formula & space group & system & functional & result \\
\hline
Mo$_{2}$As$_{3}$ & C2/m & +1% uniaxial strain along [001] & CHGNet 0.3.0 (machine-learned potential) & strain energy 0.362 meV/atom; longitudinal stress in uniaxial tension (+) or compression (−) 0.645 GPa \\
ScCu$_{2}$TaO$_{6}$ & R3 & - & PET-OMat-S (machine-learned potential) & lowest optical phonon frequency at Γ (imaginary shown as negative) -172.5 1/cm \\